Computed values

[DFT (r2SCAN)] Zr₃GeN₂ [P6₃/mmc], Hᵢ center: binding energy of a single interstitial H atom = -0.31 eV, excess volume of the cell with one added H atom over the pristine cell = 2.2 Å^3, net cell magnetic moment change ΔM for one added H atom = 0.00 μB
[DFT (r2SCAN)] Ti2GeSi3 [Pmmn], interstitial H: binding energy of a single interstitial H atom = -1.10 eV, excess volume of the cell with one added H atom over the pristine cell = 4.2 Å^3, net cell magnetic moment change ΔM for one added H atom = 0.00 μB